First-principles data

With PET-OMAD-S (machine-learned potential), we obtain for monoclinic W2NbCN2 (space group No. 5) a bulk modulus B of 352 GPa.